Simulation summary

formula & space group & system & functional & remark & result \\
\hline
one Pb atom on defect-free freestanding single-layer 1H-TaS$_{2}$ & - & relaxed adsorption geometry & rev-vdW-DF2 & - & Bader charge of Pb 0.98 e; Hirshfeld moment of Pb 0.00 μB; net spin moment 0 μB; shortest Pb-S distance 2.70 Å; shortest Pb-Ta distance 3.41 Å \\
Cu & Fm$\bar{3}$m & lead at a substitutional copper site at the extrinsic stacking fault on the (111) plane & r2SCAN & - & Bader charge of Pb (on the site nearest the fault plane) 0.12 e; distance from Pb to its nearest atom (on the site nearest the fault plane) 2.632 Å; Bader charge of Pb (far from the fault) 0.13 e; distance from Pb to its nearest atom (far from the fault) 2.633 Å; relaxation volume (far from the fault) 14.4 Å³ \\
added Pb atom in a-Al$_{2}$O$_{3}$ & - & +2 charge state, average over supercells & r2SCAN & a learned potential made the glass & Bader charge of Pb (at the start of migration) 1.38 e; net spin moment (at the start of migration) 0 μB; distance from Pb to its nearest atom (at the start of migration) 2.25 Å; strain energy of the glass (at the start of migration) 2.57 eV \\
Ir & Fm$\bar{3}$m & Pb_Ir at the (111) CTB & r2SCAN & - & Bader charge of Pb (on the site nearest the fault plane) 0.81 e; distance from Pb to its nearest atom (on the site nearest the fault plane) 2.784 Å; Bader charge of Pb (far from the fault) 0.82 e; distance from Pb to its nearest atom (far from the fault) 2.777 Å; relaxation volume (far from the fault) 7.5 Å³ \\
Ge & Fd$\bar{3}$m & Pb_Ge at the (111) intrinsic stacking fault, charge state 0 & r2SCAN (VASP) & - & Bader charge of Pb (on the site nearest the fault plane) 0.1 e; shortest Pb-Ge distance (on the site nearest the fault plane) 2.648 Å; displacement of Pb off its site (on the site nearest the fault plane) 0.02 Å; Bader charge of Pb (far from the fault) 0.1 e; shortest Pb-Ge distance (far from the fault) 2.640 Å; displacement of Pb off its site (far from the fault) 0.00 Å \\
single Pb atom on a freestanding h-BN monolayer with a tetravacancy made by removing one boron atom and its three nearest neighbours & - & relaxed adsorption geometry & r2SCAN+rVV10 & - & Bader charge of Pb 0.36 e; Hirshfeld moment of Pb 0.99 μB; net spin moment 2 μB; shortest Pb-B distance 3.03 Å \\